DFT results

At the DFT-PBE level, the (110) surface of NbN in I41md (5.1 Å film) shows a VBM depth below vacuum of 3.0 eV.
According to PET-OMat-S (machine-learned potential), MgCo$_6$Si$_2$Ge$_4$ in P$\bar{6}$m2 has a compression modulus of 161 GPa.